DFT results

When P on Ge's site near the interface of GeO2 on Ge(001) (3.6 Å into the Ge from interface 1) is calculated with HISS (remark: one site in one model; a metastable level in HSE06; the same calculation in HSE06 missed its lab check), the (+1/0) charge transition level above the Ge VBM is 0.85 eV and the (0/-1) charge transition level above the Ge VBM is 0.75 eV.